Computed values

When tetragonal Ag6InSn (P4/mmm) (+3% biaxial strain parallel to (001)) is calculated with DFT-PBE, the near-Fermi-level density of states (DOS, window half-width ≈ 0.2 eV) is 0.293 states/eV per atom.
We ran DFT-PBEsol on NaSb (P4/mmm) (on the lattice of NaPb) and found that its near-Fermi-level density of states (DOS, window half-width ≈ 0.2 eV) is 0.348 states/eV per atom and its mean Fermi speed is 10.96 10⁵ m/s.
We ran revPBE on tetragonal Pb3C2Ge (I-4m2) and found that its near-Fermi-level density of states (DOS, window half-width ≈ 0.2 eV) is 0.254 states/eV per atom.
We ran DFT-PBE on monoclinic ZrTaWSi6 (P2) (+0.75% [010] uniaxial strain) and found that its near-Fermi-level density of states (DOS, window half-width ≈ 0.2 eV) is 0.305 states/eV per atom.
When monoclinic Ge2SiC (Cm) is calculated with TPSS, the near-Fermi-level density of states (DOS, window half-width ≈ 0.2 eV) is 0.056 states/eV per atom.
We ran DFT-PBE on NiZnGa4 (C2/m) (-2.25% biaxial strain in the (001) plane) and found that its near-Fermi-level density of states (DOS, window half-width ≈ 0.2 eV) is 0.320 states/eV per atom.
We ran DFT-PBEsol on monoclinic Ni4SiGe3 (Pm) (+2% biaxial strain parallel to (100)) and found that its near-Fermi-level density of states (DOS, window half-width ≈ 0.2 eV) is 0.313 states/eV per atom and its mean in-plane stress (negative in compression) is 4.019 GPa.
We ran r²SCAN+rVV10 on an isolated sheet of WSO6 (remark: doubtful) and found that its near-Fermi-level density of states (DOS, window half-width ≈ 0.2 eV) is 0.118 states/eV per atom.
We ran DFT-PBE on hexagonal LaIr3Ge2 (P6/mmm) and found that its near-Fermi-level density of states (DOS, window half-width ≈ 0.2 eV) is 0.341 states/eV per atom.
We ran DFT (LDA) on triclinic AlCu (P-1) (+1% [001] uniaxial strain) and found that its near-Fermi-level density of states (DOS, window half-width ≈ 0.2 eV) is 0.217 states/eV per atom.
We ran DFT (LDA) on TiCu (P-6m2) (-2.4% biaxial strain in the (0001) plane) and found that its near-Fermi-level density of states (DOS, window half-width ≈ 0.2 eV) is 0.847 states/eV per atom and its mean Fermi speed is 3.514 10⁵ m/s.
When Ta4VN5 (P-6m2) is calculated with DFT-r2SCAN, the near-Fermi-level density of states (DOS, window half-width ≈ 0.2 eV) is 0.048 states/eV per atom.